TiInSi in Cmcm / PET-OMAD-S (machine-learned potential) / Hill shear modulus: 53.61 GPa / Young's modulus (Voigt–Reuss–Hill average): 137.9 GPa / Poisson's ratio (Voigt–Reuss–Hill average): 0.286 / aggregate compressional wave velocity VP: 5.375 km s⁻¹ / transverse wave speed cT in a polycrystalline solid: 2.942 km s⁻¹ / Debye temperature derived from elastic moduli: 379.5 K
antiperovskite Ca3SnO / GGA-PBEsol / heat of formation: -1.71 eV atom⁻¹
Ti2RhAl5 in Cmmm / rev-vdW-DF2 / heat of formation: -0.57 eV atom⁻¹
BaHfIrAl in F-43m / BEEF-vdW (remark: without LO-TO splitting) / highest optical phonon frequency at Γ: 231 cm⁻¹